DFT results

HSE06 predicts that RhMnNi2Se8 (C2/m, no. 12) (at 4 GPa) (remark: not the ground state) has a total magnetic moment per atom of 0.26 μB/atom.
HSE06 gives V2W3O12 (Pbcn) a total magnetic moment per atom of 0.24 μB/atom.